Computed values

Compound & Space group & System & Theory & Result \\
\hline
NbMo & No. 74 & - & PET-MAD-S 1.6 (machine-learned potential) & max. Γ phonon freq. (computed cell) 205.2 cm^-1 \\
GaAsSSe$_3$ & P1 & on the lattice of InAsSSe3 & GW (G0W0 from r2SCAN) & computed bandgap energy 2.13 eV \\
GaPS2Se2 & P1 & - & DFT (PBEsol) & formation energy -0.34 eV atom⁻¹ \\
CaAg$_{2}$SiSe$_{2}$S$_{2}$ & No. 5 & - & HISS & direction-averaged hole mass m$_{h}$ (harmonic mean) 0.363 m_0; Hill-averaged shear modulus G$_{H}$ 11.95 GPa; E$_{VRH}$ 32.49 GPa; max. Γ phonon freq. (computed cell) 535.7 cm^-1; mixing energy relative to CaAg$_{2}$SiSe$_{4}$ and CaAg$_{2}$SiS$_{4}$ in the I222 structure 4.890 meV atom⁻¹; VRH Poisson's ratio 0.359 \\